DFT results

| crystal | space group | case | functional | remark | substitution energy E_sub [eV] |
|---|---|---|---|---|---|
| Hf2ZrSe6 | P-3m1 | I substituting for Se (site 2 of 3), 1 in 24 | DFT (PBE) | doubtful: it includes the strain energy of another functional's geometry | 0.28 |
| SnGe5Si2 | P3m1 | B-on-Si substitution (site 2 of 2), on 1 of 8 sublattice sites | optB86b-vdW | doubtful: it includes the strain energy of another functional's geometry | 0.96 |
| CdSnPSb | R3m | Se-on-P substitution, on 1 of 7 sublattice sites | DFT (PBEsol) | doubtful | -0.88 |
| WMoSe2Te2 | P3m1 | Nb-on-W substitution, on 1 of 4 sublattice sites | rev-vdW-DF2 | - | -1.12 |
| In3Te4 | R-3m | P substituting for Te (3-fold site), 1 in 16 | optB88-vdW | doubtful: it includes the strain energy of another functional's geometry | 1.06 |
| hexagonal GaN | - | S-on-N substitution, on 1 of 18 sublattice sites | DFT (PBEsol) | - | 2.43 |
| rock-salt AgCl | Fm-3m | Pb substituting for Ag, 1 in 16 | PBEsol+D3(BJ) | doubtful: it includes the strain energy of another functional's geometry | 0.23 |
| HfZr2CN2 | P3m1 | O-on-N substitution (next to 3 Hf and 3 Zr), on 1 of 8 sublattice sites | DFT (PBEsol) | - | -1.45 |
| NiBr2 | - | S-on-Br substitution in a sheet, on 1 of 24 sublattice sites | MACE-MPA-0 (machine-learned potential) | - | 0.73 |
| trigonal Te | - | substitutional Sb atom, on 1 of 27 sublattice sites | PBEsol+D3(BJ) | doubtful: it includes the strain energy of another functional's geometry | -0.09 |
| LaBN2 | P-1 | O-on-N substitution (site 5 of 6), on 1 of 12 sublattice sites | DFT (PBEsol) | - | -2.20 |
| TaWN2 | Pmm2 | Ti-on-Ta substitution, on 1 of 8 sublattice sites | r2SCAN meta-GGA | doubtful: it includes the strain energy of another functional's geometry | -2.04 |
| TaSi2 | P3_112 | Zr-on-Ta substitution, on 1 of 9 sublattice sites | DFT (PBEsol) | - | -0.25 |
| Sr3Sc2Cu2O5S2 | I4/mmm | Se-on-S substitution, on 1 of 4 sublattice sites | DFT (PBE) | doubtful: it includes the strain energy of another functional's geometry | 0.07 |
| W3Se5S | - | Sb-on-Se substitution (site 2 of 3) in a sheet, on 1 of 20 sublattice sites | SCAN | doubtful: it includes the strain energy of another functional's geometry | 2.26 |
| RbCuTe | P4/nmm | Co-on-Cu substitution, (001)-oriented, in-plane biaxial strain of +1%, 1 of 8 sites doped | DFT (PBE) | - | 1.26 |
| GaAl5As6 | Pmm2 | Sn-on-As substitution (site 2 of 4), on 1 of 12 sublattice sites | r2SCAN meta-GGA | doubtful: it includes the strain energy of another functional's geometry | 2.37 |
| YSc2AlN4 | Pmmm | S-on-N substitution (next to 2 Al and 4 Sc), on 1 of 16 sublattice sites | DFT (PBEsol) | doubtful: it includes the strain energy of another functional's geometry | 1.01 |
| GaAlO3 | R32 | N substituting for O (site 1 of 2), 1 in 24 | SevenNet-l3i5 (machine-learned potential) | - | 5.04 |
| ZrTiC2 | R-3m | Y-on-Zr substitution, on 1 of 7 sublattice sites | PET-MAD-S 1.6 (machine-learned potential) | - | 2.07 |
| HfZrN | Pmn21 | Ta substituting for Zr, 1 in 8 | DFT (PBEsol) | - | 0.60 |
| Ta2NbN3 | P-6 | C-on-N substitution, on 1 of 18 sublattice sites | r2SCAN meta-GGA | doubtful: it includes the strain energy of another functional's geometry | 1.49 |
| Na2Mg2SbAs | Pmma | Ge-on-Sb substitution, on 1 of 4 sublattice sites | RPBE | doubtful: it includes the strain energy of another functional's geometry | 1.44 |
| WC-type TaC | - | O-on-C substitution, on 1 of 18 sublattice sites | MACE-MPA-0 (machine-learned potential) | - | -2.21 |
| Si5C2Ge3 | Cm | P-on-C substitution (site 1 of 2), on 1 of 6 sublattice sites | DFT (PBEsol) | - | -1.74 |
| Ge3Sn | P3m1 | Ga-on-Ge substitution (next to 1 Ge and 3 Sn), on 1 of 27 sublattice sites | BLYP | doubtful: it includes the strain energy of another functional's geometry | -0.05 |
| rock-salt CaTe | - | S-on-Te substitution, on 1 of 16 sublattice sites | r2SCAN+SOC | doubtful: it includes the strain energy of another functional's geometry | -0.66 |
| GaAlBi2 | P1 | As substituting for Bi (site 6 of 6), 1 in 12 | MACE-MPA-0 (machine-learned potential) | - | -0.62 |
| AlCu | P-6m2 | Li-on-Cu substitution, on 1 of 18 sublattice sites | r2SCAN meta-GGA | - | -0.07 |
| AlBAs2 | R3m | Si-on-As substitution (next to 1 B), on 1 of 14 sublattice sites | DFT-LDA | doubtful | 1.27 |
| Cd2STe | P-4m2 | P-on-Te substitution, on 1 of 8 sublattice sites | PET-MAD-S 1.6 (machine-learned potential) | - | 1.18 |
| YVO4 | I41/amd | Ti substituting for V, 1 in 6 | WC | doubtful: it includes the strain energy of another functional's geometry | 1.26 |